N on Se's site next to Re on W's site in 2H-WSe2 (P63/mmc) (2H polytype, at the measured lattice, charge 0, atom: Re with 1 N at 2.03 Å and 5 Se at 2.51 to 2.53 Å, part of the defect) was studied in r²SCAN ΔSCF (remark: such values missed their lab check, which had only other elements; the frozen core may make Re's shifts too large), where its Re 4f core-level shift with respect to Re_W in the +1 charge state equals -0.24 eV, its Re 4f initial-state CLS vs. Re_W (q = +1) equals -0.26 eV and its core-hole screening contribution to the Re 4f binding-energy shift with respect to substitutional Re_W with charge +1 equals 0.02 eV.